Simulation summary

LaRhSn [C2/m] / DFT (r2SCAN) / calculated density: 8.16 g/cc / E_coh per atom: 5.15 eV atom⁻¹ / DOS at the Fermi level: 0.33 per eV per atom
NiRhH [P3m1] / DFT (r2SCAN) / ΔEf: 0.07 eV atom⁻¹